Compound; Symmetry; Case; Theory; Remark; Result
Fe3PtPdNi7; Pmmm, No. 47; applied [010]–[001] shear of +5.4%; r²SCAN; -; "DOS within ~0.4 eV of EF 0.684 states/eV per atom; spin polarization near EF -55.78 %; highest spin moment of any atom 3.284 μ_B; total energy per atom referenced to zero strain 14.55 meV atom⁻¹; shear stress component 7.265 GPa"
Au6Si2O7; P2/c, No. 13; -; r²SCAN; -; DOS within ~0.4 eV of EF 0.179 states/eV per atom
CoPdAu2In; P3m1, No. 156; uniaxial strain ∥ [0001]: +2%; vdW-DF-C09; -; "DOS within ~0.4 eV of EF 1.007 states/eV per atom; highest spin moment of any atom 1.843 μ_B"
Y3Au4As4; Immm; -; optB86b-vdW; -; DOS within ~0.4 eV of EF 0.416 states/eV per atom
CaSn2Cd3O6; P4mm, No. 99; -; PBEsol+D3(BJ); -; DOS within ~0.4 eV of EF 0.148 states/eV per atom
Nb4ZrC3; P63/mmc, No. 194; -; GGA-PBEsol; -; DOS within ~0.4 eV of EF 0.551 states/eV per atom
NbSn4S6Se4; P3m1, No. 156; -; optB88-vdW; -; DOS within ~0.4 eV of EF 0.222 states/eV per atom
Ir3RuSe8; R-3, No. 148; -; r²SCAN; -; DOS within ~0.4 eV of EF 0.652 states/eV per atom
RuCo2Ni2Si10; R3m, No. 160; at a pressure of 12 GPa; r²SCAN; -; DOS within ~0.4 eV of EF 0.234 states/eV per atom
Zr3VS2Se6; P3m1; -; r2SCAN+rVV10; -; "DOS within ~0.4 eV of EF 0.266 states/eV per atom; spin polarization near EF 62.53 %; highest spin moment of any atom 1.497 μ_B"
silver gallium ditelluride (AgGaTe2); Amm2, No. 38; under uniaxial strain of -2.4% in the [010] direction, other dimensions fixed; GGA-PBEsol; -; "DOS within ~0.4 eV of EF 0.254 states/eV per atom; total energy per atom referenced to zero strain 3.538 meV atom⁻¹; applied uniaxial stress (σ > 0 for tension) -1.544 GPa"
Fe5Ni7; Cmmm, No. 65; -; GGA-PBEsol; -; "DOS within ~0.4 eV of EF 1.143 states/eV per atom; spin polarization near EF -32.95 %; G_Hill 89.05 GPa; VRH Young's modulus 234.3 GPa; highest spin moment of any atom 2.640 μ_B; νH 0.316"
neptunium disilicide (NpSi2); C2/c, No. 15; -; GGA-PBEsol; -; "DOS within ~0.4 eV of EF 1.822 states/eV per atom; highest spin moment of any atom 3.306 μ_B"
CoNiAgAl3; I4/mmm, No. 139; -; r²SCAN; -; DOS within ~0.4 eV of EF 0.478 states/eV per atom
TiFeN; P4/nmm, No. 129; ↑↑ spin arrangement; AM05; -; "DOS within ~0.4 eV of EF 0.655 states/eV per atom; spin polarization near EF 3.11 %; highest spin moment of any atom 2.048 μ_B"
NbPdSi; Pnma, No. 62; (010) plane strained biaxially by -1.2%; MS-B86bl; doubtful: the average over energy may be far from the value at the Fermi level itself, and can even change the other way; DOS within ~0.4 eV of EF 0.547 states/eV per atom